1. alpha-cristobalite SiO2 (101) surface carrying 4.9 × 10¹⁴ single silanols/cm², loss peak (mostly the O-H stretch of weakly hydrogen-bonded OH bonded to Si; the higher in wavenumber of 2 such) in the infrared difference spectrum (after less before, reacting groups only, field normal to the surface, 20 cm-1 line width) of the step O-H* + InMe3 → O-InMe2* + CH4, lateral cell size 1.6 nm²: r2SCAN+rVV10 (remark: such values missed their lab check in r2SCAN+rVV10; the product may have lower forms) vibrational frequency in the harmonic approximation 3773 cm⁻¹
2. monoclinic HfO2 (P21/c), Sn on Hf's site next to interstitial H, net spin 0 μB at charge -1 and 1 μB at charge -2, in a metastable form at charge -1: HSE (remark: one charge is never the lowest (negative U); the pair isn't bound at some charges; such values missed their lab check) reorganisation energy λ for q = -1, starting at the q = -2 equilibrium geometry 1.40 eV, Huang-Rhys parameter for charge state -1, from the relaxed geometry of charge state -2 29, effective phonon frequency ħΩ for charge state -1 in the -1/-2 configuration coordinate diagram 44 meV, effective phonon frequency ħΩ for charge state -2 in the -1/-2 configuration coordinate diagram 35 meV